Calculated properties

ZrSiC2 in R3m, +1.5% uniaxial strain along [0001]
functional: PBEsol
ΔE vs. the undeformed cell: 2.861 meV/atom
uniaxial stress (tension positive): 4.646 GPa

nickel diarsenide in Fm-3m, +1.5% uniaxial strain along [110]
functional: PBE
density of electronic states g(E) within roughly 0.2 eV on either side of the Fermi level: 0.326 states/eV per atom
mean magnitude of the group velocity on the Fermi surface: 5.414 10⁵ m/s
ΔE vs. the undeformed cell: 0.765 meV/atom
uniaxial stress (tension positive): 1.024 GPa

TiMoCN in P3m1, -0.5% uniaxial strain along [0001]
functional: SevenNet-l3i5 (machine-learned potential)
volume: 10.4 Å^3/atom

Mo2SSe3, 2D form
functional: SevenNet-0 (machine-learned potential)
wavenumber of the lowest-lying optical phonon at the Brillouin zone centre (negative if imaginary): 75.62 cm^-1

GeSi7 in R3m
functional: PBEsol
density: 2.745 g/cc
mean NN distance: 2.357 Å
a: 3.862 Å
lattice constant c: 37.83 Å
mean distance between the germanium site and the 4 closest atoms: 2.383 Å

Cd2Mg2I5Cl3, 2D form
functional: HSE06
calculated Eg: 3.22 eV

NbMo2ReS8 in P3m1
functional: PBE+D3(BJ)
volume: 17.5 Å^3/atom

BiSbSeTe2, 2D form
functional: PBE
remark: without LO-TO splitting
highest optical phonon frequency at Γ: 173 cm^-1

hcp silver in P63/mmc, -3% biaxial strain in the (0001) plane
functional: LDA
wavenumber of the lowest-lying optical phonon at the Brillouin zone centre (negative if imaginary): 64.78 cm^-1

Li2TaNbO6 in R3, -2.4% biaxial strain in the (0001) plane
functional: PBE
ΔE vs. the undeformed cell: 9.029 meV/atom
⟨σ∥⟩ (tension positive): -5.664 GPa

Hg3ZnSe2TeS in Pm, -2% biaxial strain in the (001) plane
functional: AM05
ΔE vs. the undeformed cell: 5.377 meV/atom
⟨σ∥⟩ (tension positive): -1.519 GPa

HfTiSi4 in F222
functional: PET-MAD-S 1.6 (machine-learned potential)
G_VRH: 94.79 GPa
Hill Young's modulus EH: 229.9 GPa

ZrHf4Se10 in P-3m1, +1.2% biaxial strain in the (0001) plane
functional: PBE+D3(BJ)
strain perpendicular to the (0001) plane: -0.477 %

zinc thiogallate in R-3m
functional: vdW-DF2
remark: doubtful: it includes the strain energy of another functional's geometry
structural energy difference relative to the I-4 form: 97.61 meV/atom

CrNbZrN3 in Imm2
functional: PBEsol
density of electronic states g(E) within roughly 0.2 eV on either side of the Fermi level: 0.455 states/eV per atom
spin polarization P close to the Fermi level: 6.48 %
max. atomic spin moment ms: 2.284 μ_B

Al6Ni2Ru in P-3m1
functional: LAK
density of electronic states g(E) within roughly 0.2 eV on either side of the Fermi level: 0.489 states/eV per atom

NaYAsBr in R3m, +1% biaxial strain in the (0001) plane
functional: HSE06
calculated Eg^dir: 2.959 eV

ilmenite-type lithium tantalate in R-3
functional: PET-MAD-S 1.6+D3(BJ) (machine-learned potential)
wavenumber of the lowest-lying optical phonon at the Brillouin zone centre (negative if imaginary): 110.8 cm^-1

In4Sb3P in P-43m
functional: AM05
volume: 32.9 Å^3/atom

Pb3Si7 in R3m
functional: PET-MAD-S 1.6 (machine-learned potential)
G_VRH: 31.77 GPa
Hill Young's modulus EH: 81.48 GPa
elastic stiffness c11: 105.2 GPa
elastic stiffness c12: 38.46 GPa
elastic stiffness c13: 37.79 GPa
elastic stiffness c33: 124.1 GPa

Zr2InRbO6 in I-42m, at 4 GPa
functional: PBE
calculated Eg: 1.78 eV

InCr2LiF8 in I422, +2.4% biaxial strain in the (001) plane, other dimensions held
functional: PBE
max. atomic spin moment ms: 3.657 μ_B
ΔE vs. the undeformed cell: 4.412 meV/atom
⟨σ∥⟩ (tension positive): 2.990 GPa

ZnCd2F6 in Immm
functional: rev-vdW-DF2
density: 5.974 g/cc
mean NN distance: 2.231 Å
a: 3.804 Å
cell length b: 5.328 Å
lattice constant c: 11.09 Å
mean distance between the cadmium site and the 6 closest atoms: 2.335 Å

MoNiAl2 in Fm-3m
functional: PBE
density of electronic states g(E) within roughly 0.2 eV on either side of the Fermi level: 0.836 states/eV per atom
mean magnitude of the group velocity on the Fermi surface: 4.004 10⁵ m/s
isotropically averaged Drude plasma energy: 5.535 eV
mean ρ0 × λ over crystal directions: 7.084 10⁻¹⁶ Ω m²